Calculated properties

## wurtzite AlN (space group P6$_3$mc), oxygen substitutional on nitrogen complexed with a hafnium substitutional on aluminum (ON–HfAl), charge -1, spin 1/2, about Cs symmetry, nucleus: Al with 4 N at 1.86 to 1.90 Å, 3.32 Å from the atom with the most spin, mean of 2 alike
PBEsol on HSE06 geometries results
remark: the sign means little, as η is near 1
²⁷Al quadrupolar coupling constant: -1.76 MHz

## α-Al$_2$O$_3$ (space group R-3c), magnesium substitutional on aluminum complexed with a germanium substitutional on aluminum (MgAl–GeAl), charge -1, spin 1/2, about C3 symmetry, nucleus: Al with 6 O at 1.84 to 1.99 Å, 3.5 Å from the atom with the most spin, mean of 3 alike
DD-PBE0 on HSE06 geometries results
remark: this charge is never the stable one
²⁷Al quadrupolar coupling constant: 2.31 MHz
local spin population from Voronoi analysis: 0.002 electrons